Computed values

With DFT (r2SCAN), we obtain for an AsGaIn≡As• centre near the interface of Al2O3 on As-terminated In0.5Ga0.5As(001) (1.4 Å into the In0.5Ga0.5As from interface 2, the lower As-terminated (001) face of In0.5Ga0.5As against Al2O3, total charge 0, reaction: As-H → bare As + H in a nearby bond) (remark: one path at one site in one model; the bonds that change differ from those named; not checked against measurements) an energy of the transition state relative to the neutral passivated site alone of 0.86 eV and an energy of the final state relative to the neutral passivated site alone of -0.49 eV.